adsorbate-free Rh (111) facet, surface Rh atom (bonded to 9 Rh, and to S of the adsorbate; 0.1 Å above the adsorbate-free surface's top heavy atom; one of 2 alike) beside intact adsorbed BuSH, at a coverage of 1.01/nm² / RPBE ΔSCF on r2SCAN+rVV10 geometries (remark: its lab check passed, but had no case like this; at best metastable, as a reacted form is lower) / binding energy of the Rh 3d5/2 photoemission line (zero at the Fermi level, calibrated using one measured line) 307.05 eV / Rh 3d5/2 chemical shift referenced to the substrate's own Rh 3d5/2 line -0.17 eV